First-principles data

clean Co(0001), reaction [C4H9S]* + HfCl4 → Cl* + [C4H9S]HfCl3 at a full inhibitor layer of butanethiol (bound by BuSH → C4H9S* + ½ H2; 6.1 per nm²), 1.47 nm² cell
functional: r²SCAN+rVV10
remark: an inhibitor lifts off the surface, over an unknown barrier; an unconfirmed saddle
partial charge of the reacting Co atom at the transition state from Bader analysis: 0.19 e
partial charge of the reacting S atom at the transition state from Bader analysis: -0.54 e
partial charge of the reacting Hf atom at the transition state from Bader analysis: 2.30 e
partial charge of the reacting Cl atom at the transition state from Bader analysis: -0.65 e

wurtzite-type CoO(0001) surface with a bridging OH coverage of 5.7 nm⁻² (model of the native oxide of Co), reaction HfCl4 → HfCl3* + Cl* at a full inhibitor layer of aniline (bound by aniline + OH* → C6H6N* + H2O; 3.6 per nm²), less one molecule per cell,, 1.40 nm² cell
functional: r²SCAN+rVV10
partial charge of the reacting Co atom at the transition state from Bader analysis: 1.22 e
partial charge of the reacting O atom at the transition state from Bader analysis: -1.31 e
partial charge of the reacting Hf atom at the transition state from Bader analysis: 2.56 e
partial charge of the reacting Cl atom at the transition state from Bader analysis: -0.69 e